Calculated properties

Cu₄In₃Sn (Pmm2); LDA; near-Fermi-level density of states (DOS, window half-width ≈ 0.4 eV) 0.318 states/eV per atom
A15 Nb₃Sn (Pm-3n); r²SCAN+SOC; near-Fermi-level density of states (DOS, window half-width ≈ 0.4 eV) 1.108 states/eV per atom